1. a-InGaZnO4 cooled at a rate of 3 × 10¹² K/s, Zn atom (bonded to 4 O; 3.74 Å from the defect) at an O vacancy (charge 0; the missing O was bonded to 1 In, 1 Ga and 2 Zn; nearest metals Ga at 1.6 Å, Zn at 1.9 Å, Zn at 2.5 Å, In at 2.5 Å and Ga at 3.5 Å): DFT (r2SCAN) (remark: not checked against measurements; a learned potential made the glass; with the core hole its sign may differ) initial-state Zn 1s binding-energy shift (relative to its element's mean in the defect-free film) 0.19 eV, initial-state Zn 1s binding-energy shift (relative to the same atom without the defect) 0.04 eV